Simulation summary

Crystal  Symmetry  Case  Method  Result
Mo1 N2 Ta3  #164  P-3m1 ordering, 25% unlike pairs  r2SCAN  volumetric mass density 14.10 g/cm³; mean nearest-neighbour (NN) spacing 2.155 angstrom; lattice parameter a 3.070 angstrom; cell parameter along the c axis 19.25 angstrom
Ba2Sc2Sn2O  I4/mmm  -  r2SCAN  volumetric mass density 5.281 g/cm³; mean nearest-neighbour (NN) spacing 2.742 angstrom; lattice parameter a 4.633 angstrom; cell parameter along the c axis 18.11 angstrom; ⟨d⟩ from the Sc site to its 2 NNs 2.317 angstrom
MgCuSn2Sb4  I-4  -  r2SCAN  volumetric mass density 5.260 g/cm³; mean nearest-neighbour (NN) spacing 2.685 angstrom; lattice parameter a 6.372 angstrom; cell parameter along the c axis 37.90 angstrom; ⟨d⟩ from the Cu site to its 4 NNs 2.552 angstrom
Hg1 Mg2 S2 Te1  #119  -  PBEsol  volumetric mass density 4.566 g/cm³; mean nearest-neighbour (NN) spacing 2.535 angstrom; lattice parameter a 4.264 angstrom; cell parameter along the c axis 17.64 angstrom; ⟨d⟩ from the Mg site to its 4 NNs 2.609 angstrom